Calculated properties

formula	symmetry	system	functional	result	experimental value
TiNbGe	I4/mmm, #139	(100) face, 11.2 Å slab	DFT-PBEsol	D(E) averaged from about 0.2 eV below to about 0.2 eV above EF 0.938 states/eV per atom	-
Y7Ir2Te2	Imm2	-	DFT (LDA)	D(E) averaged from about 0.4 eV below to about 0.4 eV above EF 0.840 states/eV per atom	-
cubic Sc2O3	Ia-3	-	MACE-MPA-0 (machine-learned potential)	E_form -3.71 eV/atom	formation enthalpy = -1909 kJ/mol, or -3.957 eV/atom (C-type (bcc), 298.15 K)
W₂AgCuAl₈	P312, #149	substitutional tantalum impurity at the tungsten site (Ta_W) (next to 9 Al and 3 Cu), substitution level 1/6	DFT-HSE06	ΔE_sub -0.28 eV	-